First-principles data

Task: estimate the DFT-r2SCAN result for an In atom (bonded to 5 O; 3.64 Å from the defect) at an O vacancy holding one H (charge +1; as H on metal; the missing O was bonded to 1 In, 1 Ga and 1 Zn; nearest metals Ga at 1.8 Å, Zn at 1.9 Å, In at 2.3 Å, Ga at 3.2 Å and Ga at 3.5 Å) in amorphous In-Ga-Zn-O (In:Ga:Zn = 3:2:1) (remark: such values missed their lab check, which had only other elements; a learned potential made the glass; the sign means little, as η is near 1).
Answer: ¹¹⁵In NQCC (C_Q) 147 MHz and electric-field-gradient (EFG) asymmetry η 0.93

Task: estimate the DFT-r2SCAN result for a Ga atom (bonded to 4 O; 3.80 Å from the defect) at interstitial H (charge +1; as a hydroxyl; nearest metals Zn at 2.4 Å, Zn at 2.4 Å, In at 2.5 Å, In at 2.6 Å and Ga at 2.7 Å) in amorphous In-Ga-Zn-O (In:Ga:Zn = 2:1:2) (remark: not checked against measurements; a learned potential made the glass; without the cell's charged background, about 0.2 eV higher per unit of positive charge; with the core hole its sign may differ).
Answer: Ga 1s binding energy shift without final-state effects, relative to the Ga average in the defect-free film -0.02 eV and change in the atom's initial-state Ga 1s binding energy on introducing the defect 0.07 eV

Q: What does RPBE at r²SCAN's lattice give for O on As's site next to Si on As's site in zinc-blende GaAs in F-43m (charge 0, Cs symmetry, local vibrational mode: the 3rd highest of 6)?
A: The harmonic mode frequency ω (64-site supercell, Brillouin zone sampled at one point) is 380 cm⁻¹.

Task: estimate the ωB97M-V/SMD//B3LYP-D4 with 12 explicit outer waters result for aqueous [Ta(C4H3O5)(OH)3]⁻ (octahedral, singlet, ligand bound by 1 alcohol O and 2 carboxyl O; ligand, in any protonation state: L-malate).
Answer: total IAO charge on the outer water molecules -0.16 e